crystal & space group & system & theory & energy of defect formation with the Fermi level at the gap centre [eV] \\
\hline
LaAs2 & P21/c, No. 14 & substitutional Si on the As site (SiAs), Wyck. 4e, frac. coords 0.28 0.62 0.45, defect's lowest-energy growth limit & r2SCAN+rVV10 with HSE06 band edges & 1.35 \\
ZnSb2O6 & P42/mnm & Cl on O's site, site 4f at 0.31 0.31 0, in the growth that favours it most & r2SCAN with HSE06 band edges & 1.49 \\